Simulation summary

| Compound | Symmetry | Case | Method | Remark | Result |
|---|---|---|---|---|---|
| amorphous In-Ga-Zn-O (In:Ga:Zn = 1:2:1) | - | O atom (bonded to 3 Ga; to 2 Ga and 1 Zn without the defect; 2.36 Å from the defect) at interstitial H (charge -1; as a hydroxyl; nearest metals Ga at 2.3 Å, In at 2.4 Å, Ga at 2.6 Å, Zn at 2.6 Å and In at 2.6 Å) | DFT (r2SCAN) | not checked against measurements; a learned potential made the glass; metals trap two of the electrons, and in HSE06 such forms are almost never as stable as charge +1; includes a lasting rearrangement of the glass; without the cell's charged background, about 0.2 eV higher per unit of positive charge; with the core hole its sign may differ | initial-state O 1s core-level shift (CLS) from the mean O binding energy in the defect-free film -0.50 eV; initial-state oxygen 1s core-electron binding energy minus that of the same atom without the defect -0.63 eV |
| Ge(100)-(2×1) with H-Ge-Ge-H surface dimers (one H per dimer atom) | - | reaction Ge-H* + SiH3Me → Ge-SiH2Me* + H2 (SiH3Me = methylsilane), cell footprint 1.28 nm², gas pressure set to 10 Pa | transition-state theory on r2SCAN+rVV10 | this method missed its lab check on sticking probabilities; other bonds change too | log10 of the site-normalised net rate (s⁻¹) at 150 °C, parallel reactions not considered -17.0; log10 of the site-normalised net rate (s⁻¹) at 250 °C, parallel reactions not considered -13.6; log10 of the site-normalised net rate (s⁻¹) at 350 °C, parallel reactions not considered -11.2; log10 of the site-normalised net rate (s⁻¹) at 450 °C, parallel reactions not considered -9.5 |
| O2 adsorbed on Al-terminated RuAl(100) precovered with 16.7 O per nm² | - | surface cell area 1.07 nm² | r2SCAN+rVV10//rev-vdW-DF2 | the same calculation in rev-vdW-DF2 missed its lab check on clean surfaces; the surface itself rearranges; the layer rearranges into a lower form than its reference; it may split as it lands; the layer has a lower arrangement that the search missed | adsorbate binding energy (negative = attractive) -2.96 eV; coverage-induced change in adsorption energy from the clean surface (positive if weaker) 0.23 eV |
| unsupported (100) nanosheet comprising 12 cationic layers of m-Hf0.5Zr0.5O2 (P21/c) | - | alternating Hf and Zr planes, bare surfaces | r2SCAN+rVV10 | not checked against measurements | surface energy (mean of both faces) 2.06 J m⁻²; energy above the bulk monoclinic (P21/c) polymorph 294.5 meV per cation; unsigned vacuum potential jump ΔV_vac between opposite faces 0.00 eV |
| the gas-phase reaction ZnBr2 + HF → ZnFBr + HBr | - | - | transition-state theory on PBE0-D3(BJ) | not checked against measurements; the saddle lies below the separated products; the barrier from the reactants' complex may be much higher | log10 of the reaction frequency per molecule (s⁻¹) in 100 Pa of co-reactant at 200 °C -1.5; log10 of the reaction frequency per molecule (s⁻¹) in 100 Pa of co-reactant at 300 °C -0.3; log10 of the reaction frequency per molecule (s⁻¹) in 100 Pa of co-reactant at 400 °C 0.4 |
| zinc-blende Si0.5Ge0.5 | - | tantalum at the silicon position, chemically ordered alloy, most stable configuration at every charge state | DD-r2SCAN | not checked against measurements | acceptor ionization energy (1-/0) 0.55 eV; pressure coefficient of ε(0/-1) − EV 2 meV/GPa; linear pressure coefficient of E_CBM − ε(0/-1) -19 meV/GPa |
| neutral Sb atom interacting with a neutral Re atom in vacuum | - | spin treatment: unrestricted, state: lowest found | scalar-relativistic r2SCAN | - | ⟨S²⟩(R = 1.5 Å) 2.02; ⟨S²⟩(R = 1.6 Å) 2.02; ⟨S²⟩(R = 1.8 Å) 1.01; ⟨S²⟩(R = 2 Å) 2.15; ⟨S²⟩(R = 2.2 Å) 2.42; ⟨S²⟩(R = 2.4 Å) 6.39 |
| wurtzite-type GaN with calcium substituted on 25% and zirconium on 25% of the cation sites | - | fully relaxed, single Ga24Ca12Zr12N48 SQS | r2SCAN+rVV10 | - | volume per cation 27.44 Å3; lattice constant ratio (c/a) 1.521; mean wurtzite u value 0.3965 |
| the reaction CHCC* → CH* + C2* on Si-terminated TaSi2(10-12) | - | - | harmonic transition-state theory on rev-vdW-DF2 | this method missed its lab check on barriers | log10(k_rev/s⁻¹) at 300 °C, per site at unit coverages 4.0 |
| the reaction IrO(cod)* → IrO* + cod* on Ir(211) | - | cod: 1,5-cyclooctadiene | harmonic transition-state theory on RPBE//rev-vdW-DF2 | - | log10 of the rate constant of the forward reaction in s⁻¹ at 200 °C 4.1; log10 of the rate constant of the forward reaction in s⁻¹ at 300 °C 5.8; log10 of the rate constant of the forward reaction in s⁻¹ at 400 °C 7.0; log10(k_rev/s⁻¹) at 300 °C, per site at unit coverages -3.1 |
| thermal ALD of Rh on Rh(111) from Rh(C2H4)2Cp, then O2, then NH3 | - | doses: 10 Pa for 2 s then 100 Pa for 10 s then 100 Pa for 10 s, with 5 s purges | a mean-field microkinetic model on r2SCAN+rVV10//rev-vdW-DF2 (worse than guessing on published processes) | this model missed its lab check; the model has no sink for the precursor's carbon, so any that stays limits growth; the slab's lower magnetic state isn't used; self-limited growth, with solid C favoured | net GPC (Rh, 200 °C) 2.2 atoms/nm² |
| α-cristobalite SiO2(101) with 4.9 single silanols per nm² | - | O atom (in ClH3MoO3; bonded to H and Mo; accepting an H bond from O; one of 2 alike) of the adsorbed product of the step O-MoCl2(OH)2* + H2O → O-MoCl(OH)3* + HCl (earlier: MoCl5 binds at O-H and loses Cl as HCl, then H2O replaces the grafted group's Cl with OH, releasing HCl (twice)), coverage 0.61 per nm² | HSE06 ΔSCF on r2SCAN+rVV10 geometries | not checked against measurements; the product may have lower forms | O 1s core-level shift with respect to O bound to 2 H atoms in gaseous H2O -2.51 eV |
| Al3Sc | Pm-3m | randomly placed Sc atoms on Al sites, 5.8 per 100 lattice sites, or 8% of the Al sites | DFT-PBEsol | - | D_calc 3.08 g/cm^3; relative volume difference from the pristine crystal with the same number of sites (uncertain by 0.5 percentage points or more) 3.4 % |
| clean Ru(0001) | - | tricarbonyl(trimethylenemethane)ruthenium adsorbed on a full inhibitor layer of butylphosphonic acid (bound by BuPO3H2 → PC4H10O3* + ½ H2; 5.7 per nm²), cell footprint 1.57 nm², gas pressure set to 10 Pa | transition-state theory on optB88-vdW//r2SCAN+rVV10 | not checked against measurements; the reference layer relaxed to a lower form; with estimated vibrations | log10 of the equilibrium fractional coverage by the intact molecule at 250 °C, ignoring reactions -8.3 |
| amorphous-phase InGaZnO4 | - | Ga atom (bonded to 4 O; 3.67 Å from the defect) at an O vacancy (charge 0; the missing O was bonded to 1 Ga and 3 Zn; nearest metals Zn at 1.7 Å, Zn at 1.8 Å, Ga at 1.8 Å, Zn at 2.6 Å and In at 3.4 Å) | DFT (r2SCAN) | such values missed their lab check; a learned potential made the glass | ⁷¹Ga QCC (C_Q) 11.6 MHz; asymmetry parameter η of the electric field gradient tensor 0.56 |
| amorphous In-Ga-Zn-O (In:Ga:Zn = 2:3:1) | - | O atom (bonded to 3 Ga; 3.59 Å from the defect) at interstitial H (charge +1; as a hydroxyl; nearest metals Ga at 2.6 Å, Zn at 2.6 Å, Ga at 2.6 Å, Ga at 2.9 Å and Ga at 3.3 Å) | LAK on r2SCAN geometries | such values missed their lab check; a learned potential made the glass | ¹⁷O quadrupolar coupling constant C_Q 5.02 MHz |